Computed values

With DFT (r2SCAN), we obtain for CaS₂O₇ (calcium disulfate) (P1̄) a nearest-neighbour bond length d(S–O) of 1.44 Å and a nearest-neighbour bond length d(Ca–O) of 2.32 Å. Calculations on TiSi2O6 (Pbca) with DFT (r2SCAN) yield a nearest-neighbour bond length d(Si–O) of 1.60 Å and a nearest-neighbour bond length d(Ti–O) of 1.82 Å. With DFT (r2SCAN), we obtain for Mn2Rh5SnB2 (P4/mbm) a nearest-neighbour bond length d(Rh–B) of 2.14 Å, a nearest-neighbour bond length d(Rh–Sn) of 2.66 Å and a nearest-neighbour bond length d(Mn–B) of 2.70 Å. Calculations on RuCo₂Hf₃ (P4/mmm) with DFT (r2SCAN) yield a nearest-neighbour bond length d(Hf–Co) of 2.75 Å and a nearest-neighbour bond length d(Hf–Ru) of 2.79 Å. With DFT (r2SCAN), we obtain for Zn₂AuMg (Cmcm) a minimum Zn–Zn interatomic distance of 2.56 Å, a nearest-neighbour bond length d(Au–Zn) of 2.63 Å and a nearest-neighbour bond length d(Mg–Au) of 2.70 Å. With r2SCAN+rVV10, we obtain for Rb2CeNp2S6 (C2/m) a nearest-neighbour bond length d(Ce–S) of 2.77 Å, a nearest-neighbour bond length d(Np–S) of 2.78 Å and a nearest-neighbour bond length d(Rb–S) of 3.36 Å. With DFT (r2SCAN), we obtain for Al₅Ti₂Hf (I4/mmm) a nearest-neighbour bond length d(Ti–Al) of 2.74 Å and a nearest-neighbour bond length d(Hf–Al) of 2.82 Å. Calculations on Sn₂InAu₃ (I4/mmm) with DFT (r2SCAN) yield a nearest-neighbour bond length d(Au–Sn) of 2.80 Å and a nearest-neighbour bond length d(Au–In) of 2.84 Å. With DFT (r2SCAN), we obtain for KRbCs₂F₄ (P2/m) a nearest-neighbour bond length d(K–F) of 2.75 Å, a nearest-neighbour bond length d(Rb–F) of 2.81 Å and a nearest-neighbour bond length d(Cs–F) of 2.94 Å. With DFT (r2SCAN), we obtain for Zn₂AgBa (R3̄m) a nearest-neighbour bond length d(Ag–Zn) of 2.65 Å and a nearest-neighbour bond length d(Ba–Zn) of 3.34 Å. With DFT (r2SCAN), we obtain for Sn₄Pd₃RhCa₂ (P4̄m2) a nearest-neighbour bond length d(Pd–Sn) of 2.61 Å, a nearest-neighbour bond length d(Rh–Sn) of 2.63 Å and a nearest-neighbour bond length d(Ca–Pd) of 3.36 Å. Calculations on Ru₃CoY₂Si₄ (P4̄m2) with DFT (r2SCAN) yield a nearest-neighbour bond length d(Co–Si) of 2.34 Å, a nearest-neighbour bond length d(Ru–Si) of 2.34 Å and a nearest-neighbour bond length d(Y–Co) of 3.15 Å. Calculations on V₄CaO₁₀ (Pmm2) with r2SCAN+U yield a nearest-neighbour bond length d(V–O) of 1.57 Å and a nearest-neighbour bond length d(Ca–O) of 2.33 Å. With DFT (r2SCAN), we obtain for Mo₂La₂Si₂C (C2/m) a nearest-neighbour bond length d(Mo–C) of 2.03 Å, a nearest-neighbour bond length d(Mo–Si) of 2.56 Å and a nearest-neighbour bond length d(La–C) of 2.75 Å. With r2SCAN+U, we obtain for V₂O₄H (Pm) a nearest-neighbour bond length d(O–H) of 0.98 Å and a nearest-neighbour bond length d(V–O) of 1.79 Å. Calculations on MnFe6Si (Cmmm) with DFT (r2SCAN) yield a nearest-neighbour bond length d(Fe–Si) of 2.49 Å, a nearest-neighbour bond length d(Mn–Fe) of 2.49 Å and a minimum Fe–Fe interatomic distance of 2.51 Å. With DFT (r2SCAN), we obtain for RuMnV₄ (Cmmm) a nearest-neighbour bond length d(V–Mn) of 2.55 Å and a nearest-neighbour bond length d(V–Ru) of 2.56 Å. Calculations on Cu12GaSi3 (P4/mmm) with DFT (r2SCAN) yield a nearest-neighbour bond length d(Cu–Si) of 2.52 Å, a minimum Cu–Cu interatomic distance of 2.53 Å and a nearest-neighbour bond length d(Cu–Ga) of 2.55 Å. With DFT (r2SCAN), we obtain for PdTeS (C2/m) a minimum S–S interatomic distance of 2.07 Å, a nearest-neighbour bond length d(Pd–S) of 2.44 Å and a nearest-neighbour bond length d(Pd–Te) of 2.64 Å. With DFT (r2SCAN), we obtain for AlPt₄Sc₂Si (Amm2) a nearest-neighbour bond length d(Pt–Si) of 2.48 Å, a nearest-neighbour bond length d(Pt–Al) of 2.52 Å, a nearest-neighbour bond length d(Sc–Al) of 2.83 Å and a nearest-neighbour bond length d(Sc–Si) of 2.84 Å. Calculations on Rh₄Ba₂Si₅ (Cmcm) with DFT (r2SCAN) yield a nearest-neighbour bond length d(Rh–Si) of 2.33 Å and a nearest-neighbour bond length d(Ba–Si) of 3.31 Å. With r2SCAN+rVV10, we obtain for UY₂Rb₃Te₆ (C2/m) a nearest-neighbour bond length d(Y–Te) of 3.11 Å, a nearest-neighbour bond length d(U–Te) of 3.18 Å and a nearest-neighbour bond length d(Rb–Te) of 3.58 Å. With r2SCAN+rVV10, we obtain for MgHTe (C2/m) a minimum H–H interatomic distance of 0.74 Å and a nearest-neighbour bond length d(Mg–Te) of 2.79 Å. Calculations on C₇H₃N₃O₄ (Pbcn) with r2SCAN+rVV10 yield a nearest-neighbour bond length d(C–H) of 1.08 Å, a nearest-neighbour bond length d(C–N) of 1.16 Å, a nearest-neighbour bond length d(O–N) of 1.22 Å and a minimum C–C interatomic distance of 1.38 Å.